Simulation summary

Crystal; Symmetry; Case; Functional; Result
Sc3Pd2In3; No. 189; -; DFT-r2SCAN; bulk elastic modulus 93 GPa
Nb4AlC3 MAX phase; -; dilute Br impurity; DFT-r2SCAN; "heat of solution of bromine on the carbon sublattice 4.05 eV; solution energy of Br on the C site at saturation 5.56 eV; misfit volume of substitutional bromine on the carbon sublattice 16.3 Å^3"